Computed values

formula  space group  functional  result
La4N2O3  C2/m  DFT (PBEsol)  min. optical phonon freq. at Γ (imag. as negative) 67.39 cm⁻¹; ε∞ (isotropic average) 5.854; long-wavelength refractive index n∞ averaged over polarisation directions 2.420
Pt5SnP  P4/mmm  hybrid DFT (HSE06)  volume 15.7 Å3/atom